Simulation summary

WS3 [P4/nmm]
functional: GGA-PBE
remark: doubtful
lattice constant c: 6.471 Å

Ru3Pt [Pmm2]
functional: LAK
density of states within about 0.2 eV of the Fermi level: 1.095 states/eV per atom
mean Fermi velocity: 3.812 10⁵ m/s

AlBNP [P-6m2], +1% uniaxial strain along [11-20]
functional: PBE+D3(BJ)
lattice constant c: 6.502 Å
density: 2.434 g/cm³
mean distance to the nearest neighbour: 1.824 Å
shortest distance from N to its first shell of neighbours: 1.826 Å
longest distance from N to its first shell of neighbours: 1.830 Å
mean transverse strain: -0.190 %

DyNiGa4 [Cmcm]
functional: GGA-PBE
lattice constant a: 4.108 Å
lattice constant b: 15.29 Å
lattice constant c: 6.583 Å

CdI2 (cadmium iodide), sheet, +2% biaxial strain in its plane
functional: GGA-PBEsol
remark: without LO-TO splitting
highest zone-center phonon frequency: 141 cm⁻¹

VZrCN [R3m]
functional: r²SCAN
volume: 11 Å³ per atom

ordered Ge0.875Si0.125 [Amm2]
functional: MACE-MPA-0 (machine-learned potential)
volume: 23 Å³ per atom

Fe2C [Pnnm], spins alternating (100) planes
functional: GGA-PBE
theoretical band gap: 0.0 eV

Ni2Cu3Al [Pm], +2.4% biaxial strain in the (001) plane
functional: GGA-PBE
net magnetic moment: 0.1 μB per atom

Ta2N2PCl [Pc]
functional: GGA-PBE
lattice constant a: 6.016 Å
lattice constant b: 5.332 Å
lattice constant c: 5.562 Å
density: 8.689 g/cm³
mean distance to the nearest neighbour: 2.223 Å
β of the conventional cell: 102.1 °

La2Pt3Pd3 [P-4m2]
functional: PET-OMAD-S (machine-learned potential)
remark: without LO-TO splitting
highest zone-center phonon frequency: 201 cm⁻¹

ordered W0.25Mo0.75Se0.5Te1.5 [P-6m2]
functional: rev-vdW-DF2
bulk modulus: 42 GPa